formula  system  functional  remark  result
bare (010) surface of NiSi (space group Pnma, b < a and b < c)  F atom (bonded to Si of the surface; one of 2 alike) of reacted octafluorocyclobutane (split into C4F6 (with no bond to the surface) and 2 × F (on Si)), adsorbed at a surface density of 0.89 × 10¹⁴ per cm²  r2SCAN ΔSCF on r2SCAN+rVV10 geometries  its lab check passed, but had no case like this; the thin slab distorts; the surface is metastable, as it has a lower form; other products may be lower  F 1s BE (vs. E<sub>F</sub>, one-point calibration to experiment) 685.03 eV
gaseous silicon difluoride (SiF2)  F atom (bonded to Si; one of 2 alike), isolated molecular species  r2SCAN ΔSCF on r2SCAN+rVV10 geometries  -  F 1s core-electron binding energy (CEBE) relative to vacuum after calibration to a single measured line 693.21 eV; F 1s core-level shift with respect to H-bound F in gaseous HF -1.10 eV; ΔBE_initial(F 1s) vs. F bonded to H in HF(g) 0.48 eV; final-state contribution to the F 1s core-level shift relative to F bonded to H in gas-phase HF -1.58 eV
non-crystalline Si<sub>3</sub>N<sub>4</sub> functionalized with NH<sub>2</sub> at 4.3 groups/nm² and NH at 4.3 groups/nm²  F atom (bonded to Si; F-Si 1.62 Å) of intact adsorbed SiF4, adsorbed at a surface density of 0.86 × 10¹⁴ per cm²  PBEsol ΔSCF on r2SCAN+rVV10 geometries  its lab check passed, but had no case like this; one small patch, and a learned potential made the glass; the surface is metastable, as it has a lower form; at best metastable, as a reacted form is lower  binding energy E<sub>b</sub> of the fluorine 1s level with respect to the vacuum level of the surface without adsorbates (calibrated to one measured line) 690.09 eV
amorphous Al<sub>2</sub>O<sub>3</sub> surface at a coverage of 7.2 F atoms per nm²  surface F atom (bonded to 2 Al; 2.4 Å below the adsorbate-free surface's top heavy atom) beside reacted BCl3 (split into BCl2 (on O) and Cl (on Al)), adsorbed at a surface density of 0.90 × 10¹⁴ per cm²  PBEsol ΔSCF on r2SCAN+rVV10 geometries  its lab check passed, but had no case like this; one small patch, and a learned potential made the glass; the surface is metastable, as it has a lower form; other products may be lower  binding energy E<sub>b</sub> of the fluorine 1s level with respect to the vacuum level of the surface without adsorbates (calibrated to one measured line) 692.85 eV
pristine tungsten (110) substrate  F atom (in F4Mo; bonded to Mo, and to W of the surface; one of 3 alike) of reacted MoF6 (split into F4Mo (on W) and 2 × F (on W)), adsorbed at a surface density of 0.88 × 10¹⁴ per cm²  RPBE ΔSCF on r2SCAN+rVV10 geometries  its lab check passed, but had no case like this; other products may be lower  F 1s BE (vs. E<sub>F</sub>, one-point calibration to experiment) 684.51 eV
Mo(110), with half a layer of O in threefold hollows (2×1)  F atom (bonded to 3 Mo of the surface) of adsorbed atomic F, coverage 0.89 per nm²  PBEsol ΔSCF on r2SCAN+rVV10 geometries  its lab check passed, but had no case like this  F 1s BE (vs. E<sub>F</sub>, one-point calibration to experiment) 684.45 eV
gaseous chlorine trifluoride (ClF3)  F atom (bonded to Cl; F-Cl 1.61 Å), isolated molecular species  r2SCAN ΔSCF on r2SCAN+rVV10 geometries  -  F 1s core-electron binding energy (CEBE) relative to vacuum after calibration to a single measured line 694.77 eV; F 1s core-level shift with respect to H-bound F in gaseous HF 0.46 eV; ΔBE_initial(F 1s) vs. F bonded to H in HF(g) 2.77 eV; final-state contribution to the F 1s core-level shift relative to F bonded to H in gas-phase HF -2.31 eV
clean NiAl(110)  F atom (bonded to 2 Al of the surface) of reacted WF6 (split into F5W (on Al and Ni) and F (on Al)), adsorbed at a surface density of 1.08 × 10¹⁴ per cm²  r2SCAN ΔSCF on r2SCAN+rVV10 geometries  its lab check passed, but had no case like this; other products may be lower  F 1s BE (vs. E<sub>F</sub>, one-point calibration to experiment) 684.91 eV
fluorinated (-111) face of monoclinic-phase HfO<sub>2</sub> carrying 18.3 fluorine atoms per square nanometer  surface F atom (bonded to Hf; 0.5 Å below the adsorbate-free surface's top heavy atom) beside intact adsorbed acetic acid, adsorbed at a surface density of 0.76 × 10¹⁴ per cm²  r2SCAN ΔSCF on r2SCAN+rVV10 geometries  its lab check passed, but had no case like this; the surface is metastable, as it has a lower form; a bond of the surface opens  binding energy E<sub>b</sub> of the fluorine 1s level with respect to the vacuum level of the surface without adsorbates (calibrated to one measured line) 691.16 eV
bare Si(100), with buckled dimers (p(2×2))  F atom (in BF2; bonded to B; one of 2 alike) of reacted BF3 (split into BF2 (on Si) and F (on Si)), coverage 0.85 per nm²  HSE06 ΔSCF on r2SCAN+rVV10 geometries  its lab check passed, but had no case like this; other products may be lower  binding energy E<sub>b</sub> of the fluorine 1s level with respect to the vacuum level of the surface without adsorbates (calibrated to one measured line) 691.85 eV
bare AlN(10-10)  F atom (bonded to Al of the surface; F-surface Al 1.69 Å; one of 2 alike) of reacted SF6 (split into F3S (on N) and 3 × F (on Al)), coverage 1.08 per nm²  HSE06 ΔSCF on r2SCAN+rVV10 geometries  its lab check passed, but had no case like this; other products may be lower  binding energy E<sub>b</sub> of the fluorine 1s level with respect to the vacuum level of the surface without adsorbates (calibrated to one measured line) 689.64 eV
bare C54-TiSi2(001)  F atom (bonded to C; F-C 1.34 Å; one of 2 alike) of intact adsorbed hexafluoroacetylacetone (enol), coverage 0.64 per nm²  r2SCAN ΔSCF on r2SCAN+rVV10 geometries  its lab check passed, but had no case like this; the thin slab distorts; the surface is metastable, as it has a lower form  F 1s BE (vs. E<sub>F</sub>, one-point calibration to experiment) 688.83 eV